DFT results

[r2SCAN] rhombohedral Zr₃Pb₂N₂ (zirconium lead nitride) in R-3m: density = 8.92 g cm⁻³, cohesive energy per atom = 5.72 eV/atom, DOS at the Fermi level = 0.609 per eV per atom
[r2SCAN+rVV10] tetragonal Ru₄Zn₂SnGe (ruthenium zinc tin germanide) in P4/mmm, (112) face: workfunction = 4.73 eV
[HSE06] Ag3CrF6 in P21/c: computed min. direct gap = 3.29 eV
[HSE06] tetragonal TlAuTe₂ (thallium gold telluride) in P4/mbm: formation enthalpy = -0.20 eV/atom
[r2SCAN] Sc2Rh3Pb2 in P4/mmm: computed band gap = 0.00 eV
[HSE06] monoclinic Ga₂AlIrO₆ (gallium aluminum iridium oxide) in P2₁/m: formation enthalpy = -1.88 eV/atom
[r2SCAN] triclinic Mn₃Fe₉Co intermetallic in P1: density = 7.70 g cm⁻³, energy relative to competing phases = 103 meV per atom, cohesive energy per atom = 4.29 eV/atom, DOS at the Fermi level = 0.64 per eV per atom
[r2SCAN] tetragonal BaZr₄Tc₃Sb (barium zirconium technetium antimonide) in P4/nmm: bulk modulus K = 65 GPa